{"formula": "cubic Co3Al", "sg": "Fm-3m, No. 225", "xc": "PBEsol", "current weighted mean free path at 300 K [nm]": 17, "currents spin polarisation towards the majority [%]": 87}
{"formula": "orthorhombic Mg3CdO4", "sg": "Pmn2_1, No. 31", "case": "300 K", "xc": "r²SCAN", "lattice thermal conductivity [W/(m K)]": 21, "isotopically pure lattice thermal conductivity [W/(m K)]": 22, "lattice thermal conductivity in 100 nm grains [W/(m K)]": 9.3, "lattice thermal diffusivity [mm²/s]": 8.7, "isochoric heat capacity [MJ/(m³ K)]": 2.45, "heat capacity weighted anharmonic linewidth percent of frequency": 0.73}
{"formula": "trigonal BaAs2O6", "sg": "P-31m, No. 162", "case": "free carriers (electrons)", "xc": "r²SCAN + SOC", "Seebeck coefficient at 900 K (doping 1e+18 per cm³) [μV/K]": -546, "Seebeck coefficient at 900 K (doping 1e+19 per cm³) [μV/K]": -350, "Seebeck coefficient at 900 K (doping 1e+20 per cm³) [μV/K]": -167}
{"formula": "tetragonal Ag2GaBS4", "sg": "I-4, No. 82", "case": "holes", "xc": "r²SCAN + SOC", "Seebeck coefficient at 900 K (doping 1e+18 per cm³) [μV/K]": 788, "Seebeck coefficient at 900 K (doping 1e+19 per cm³) [μV/K]": 590, "Seebeck coefficient at 900 K (doping 1e+20 per cm³) [μV/K]": 392, "Seebeck coefficient at 900 K (doping 1e+21 per cm³) [μV/K]": 201}